Simulation summary

monoclinic ZrO₂(1̄11) hydroxylated to 4.5 bridged OH groups/nm², surface Zr atom (bonded to 6 O, and to N of the adsorbate; 1.3 Å below the adsorbate-free surface's top heavy atom) beside the adsorbed product of the step O-H* + O-Hf(NEtMe)3* → (O)2Hf(NEtMe)2* + HNEtMe (earlier: Hf(NEtMe)4 binds at O-H and loses NEtMe as HNEtMe), surface coverage 0.75 nm⁻²; HSE06 ΔSCF on r²SCAN+rVV10 geometries (remark: its lab check passed, but had no case like this; the product may have lower forms; less sure for a transition metal in a compound); zirconium 3d5/2 core-electron binding energy shift (ΔCEBE) from the same level in the substrate -0.11 eV